Simulation summary

- SbAs5S3Se6 [Cm, monoclinic]: r²SCAN+D3(BJ) mean electron effective mass 0.18 m_e
- WO2Cl2 [Cc]: r²SCAN+rVV10 mean electron effective mass 0.76 m_e
- Na4Zn2TiSnS2Se6 [Cm, monoclinic]: r2SCAN mean electron effective mass 0.30 m_e
- RbKScSbTe4 [P2/m, monoclinic]: HSE06 (remark: doubtful) mean electron effective mass 0.21 m_e
- calcium tin bromide (CaSn2Br6) [C2/m, monoclinic], nanosheet, 1 layer thick: r²SCAN-L mean electron effective mass 0.50 m_e
- MgCd3AsSe2I [P1, triclinic]: HLE17 mean electron effective mass 0.17 m_e
- lead hafnium zirconium oxide (Pb2Hf5ZrO14) [Pm, monoclinic]: r2SCAN mean electron effective mass 0.88 m_e
- SrPbCa2Zn2S6 [Amm2, orthorhombic]: TASK mean electron effective mass 0.62 m_e
- Mg10SeSTe8 [C222]: LMBJ mean electron effective mass 0.29 m_e
- Ge3Cl8 [P2_1/c, monoclinic]: r²SCAN+rVV10 mean electron effective mass 1.33 m_e
- Al4In2PSb5 [Aem2, orthorhombic]: r2SCAN (remark: doubtful) mean electron effective mass 0.13 m_e
- yttrium niobium oxide (Y3NbO7) [C222_1, orthorhombic]: PBEsol mean electron effective mass 1.13 m_e